Calculated properties

An O atom (bonded to C and Al, and to Hf of the surface) of intact adsorbed AlMe2(OiPr) on bare monoclinic HfO2(001) (coverage 0.95 per nm²) was studied in HSE06 ΔSCF on r2SCAN+rVV10 geometries (remark: its lab check passed, but had no case like this; the surface is metastable, as it has a lower form; at best metastable, as a reacted form is lower; a bond of the surface opens), where its O 1s core-level binding energy (CLBE, from the surface's pre-adsorption vacuum level, aligned to one measured peak) equals 537.55 eV and its ΔEB(O 1s) relative to the substrate line equals 1.50 eV.

Within HSE06 ΔSCF on r2SCAN+rVV10 geometries, a surface O atom (bonded to Si, and to Ni of the adsorbate; level with the adsorbate-free surface's top heavy atom) beside the adsorbed product of the step O-Ni(C5H5)* + HCOOH → O-Ni(O2CH)* + CpH (earlier: NiCp2 binds at O-H and loses Cp as CpH) on hydroxylated α-cristobalite SiO₂(101) (single silanols, 4.9 OH/nm²) (coverage 0.61 per nm²) (remark: its lab check passed, but had no case like this; the product may have lower forms) is found to have an O 1s core-level binding energy (CLBE, from the surface's pre-adsorption vacuum level, aligned to one measured peak) of 536.34 eV and a ΔEB(O 1s) relative to the substrate line of -1.62 eV.

Within PBEsol ΔSCF on r2SCAN+rVV10 geometries, a surface O atom (bonded to H and 2 Al; donating an H bond to O; 2.5 Å below the adsorbate-free surface's top heavy atom) beside intact adsorbed Hf(OEt)4 on a-Al₂O₃ with OH coverage of 7.2 nm⁻² (coverage 0.45 per nm²) (remark: its lab check passed, but had no case like this; one small patch, and a learned potential made the glass; the surface is metastable, as it has a lower form; a bond of the surface opens) is found to have an O 1s core-level binding energy (CLBE, from the surface's pre-adsorption vacuum level, aligned to one measured peak) of 537.83 eV and a ΔEB(O 1s) relative to the substrate line of 1.79 eV.

A surface O atom (bonded to Zr, and to Zr of the adsorbate; accepting an H bond from O; 0.5 Å above the adsorbate-free surface's top heavy atom) beside the adsorbed product of the step O-H* + O-Zr(C5H5)(NMe2)2* → (O)2Zr(C5H5)(NMe2)* + HNMe2 (earlier: ZrCp(NMe2)3 binds at O-H and loses NMe2 as HNMe2) on hydroxyl-covered monoclinic ZrO₂(1̄11) with a bridging OH density of 4.5 × 10¹⁴ cm⁻² (coverage 0.75 per nm²) was studied in r2SCAN ΔSCF on r2SCAN+rVV10 geometries (remark: its lab check passed, but had no case like this; the product may have lower forms), where its O 1s core-level binding energy (CLBE, from the surface's pre-adsorption vacuum level, aligned to one measured peak) equals 533.71 eV, its ΔEB(O 1s) relative to the substrate line equals -0.95 eV, its initial-state contribution to the substrate-referenced oxygen 1s binding-energy shift equals -0.90 eV and its final-state contribution to the O 1s core-level shift relative to the substrate peak equals -0.05 eV.